* CaSO3 (P21/m): r²SCAN field gradient Vzz (Ca) -1.58 ×10²¹ V/m², field gradient's asymmetry (Ca) 0.57, quadrupole coupling size (Ca) 1.56 MHz, highest NQR line (Ca) 0.324 MHz, field gradient Vzz (S) -20.8 ×10²¹ V/m², field gradient's asymmetry (S) 0.02